First-principles data

r²SCAN predicts that V_N near the SiO2/Si3N4 interface (site in the amorphous Si3N4 film, 3.1 Å off interface 1, CN = 3 (Si)) (remark: one site in one model; shallow levels aren't counted) has a thermodynamically stable charge state with EF at the valence band maximum of amorphous Si3N4 of 1 e and an equilibrium defect charge in the n-type limit, EF = EC of amorphous Si3N4 of -4 e.